- H at the Σ11 (113)[1-10] symmetric tilt grain boundary in bcc Mo, ground-state interstitial site, Γ = 1/0.99 atoms/nm²: DFT (r2SCAN) (remark: this method missed its lab check) segregation energy from an interstitial site in bulk Mo (negative if bound) -0.93 eV
- B at the coincidence-site interface formed by Mo(110) and wurtzite-type AlN(000-1) with N termination, most open Mo site, solute density 1/0.84 nm⁻², coincidence cell 6:5, twist 19.5°, ε(AlN) = 1.4%, -0.6%: DFT (r2SCAN) (remark: not checked against measurements; an idealized interface, with no sites tried inside the AlN) segregation energy from an interstitial site in bulk Mo (negative if bound) 0.25 eV
- C at the Mo/TiN coincidence phase boundary, (110) plane of Mo against the Ti-terminated (111) plane of TiN, most stable interstitial site, 0.98 nm² per solute atom, 14:13 coincidence of surface unit cells, 0.8° in-plane rotation, strain in TiN of 0.2% and -2.7%: DFT (r2SCAN) (remark: not checked against measurements; an idealized interface, with no sites tried inside the TiN) segregation energy from an interstitial site in bulk Mo (negative if bound) -2.32 eV
- interfacial C in the Mo(110)/Ta-TaN(0001) coincidence interface (Ta-terminated TaN, WC structure type), area per solute 1.05 nm², supercell with 15:14 surface cells, rotation angle 0.4°, in-plane strains in TaN of 1.4% and -0.7%: DFT-PBEsol (remark: not checked against measurements; an idealized interface, with no sites tried inside the TaN) segregation energy from an interstitial site in bulk Mo (negative if bound) (most stable site) -2.12 eV